Calculated properties

Task: estimate the ωB97M-V/SMD//B3LYP-D4 with no outer waters result for the water-solvated [Ti(C2O4)2(H2O)3] complex (pentagonal bipyramidal, singlet, ligand bound by 4 carboxyl O; ligand, in any protonation state: oxalate).
Answer: highest occupied orbital eigenvalue εH -10.418 eV, E(LUMO) (may correspond to a diffuse state) -1.203 eV, ΔE_solv (continuum model) -273.7 kJ mol⁻¹ and electric dipole moment 20.59 D

Task: estimate the ωB97M-V/SMD//B3LYP-D4 with no outer waters result for [Ga(C5H7NO4)(H2O)3]+ in aqueous media (octahedral, singlet, ligand bound by 1 amine N and 2 carboxyl O; ligand, in any protonation state: L-glutamate).
Answer: highest occupied orbital eigenvalue εH -10.201 eV, E(LUMO) (may correspond to a diffuse state) 0.377 eV, ΔE_solv (continuum model) -523.2 kJ mol⁻¹ and dipole moment relative to the centre of mass 25.55 D